the La2MoO6(0001) surface (R-3) was studied in DFT-r2SCAN, where its surface energy per unit area equals 0.17 J/m^2.

Within DFT-r2SCAN, Cu2RuO5 (P-1) is found to have a theoretical density of 6.13 g/cm^3, an energy above the lowest-energy combination of other phases of 68 meV atom⁻¹ and a crystal binding energy relative to isolated atoms of 4.32 eV per atom.

Within r²SCAN+rVV10, cubic Cs3Sb is found to have a magnetic moment of 0.00 μB per atom.

The (100) surface of Cd3InCr8AsSe3S12 (Pm) was studied in DFT-r2SCAN (remark: may be polar), where its surface energy per unit area equals 0.88 J/m^2.